When the band of the Si-O stretch of OH bonded to Si (mixed with the motion of the slab's own bonds; 2 modes per cell) at the reacting site after the step O-HfCl3* + tBuOH → O-HfCl2(OtBu)* + HCl (earlier: HfCl4 binds at O-H and loses Cl as HCl) on α-cristobalite SiO2(101) surface with 4.9 single silanol groups per nm² (cell area 1.6 nm²) is calculated with DFT (PBEsol) (remark: not checked against measurements; the product may have lower forms; rough, from few k-points), the infrared intensity (per cell, summed over both in-plane directions) is 260 km/mol.